DFT results

PBE0-D3(BJ)/SMD//B3LYP-D4 gives Si–O bond cleavage in Si(OH)F2-OSiH3 (a cluster model of SiO2) by HF2⁻ in aqueous solution (6 additional explicit H₂O, etchant at 1 mol L⁻¹, associative reaction path) (remark: this method missed its lab check) a Δ‡G at 25 °C (greatest increase from the reactants or any preceding local minimum) of 37.0 kJ mol⁻¹.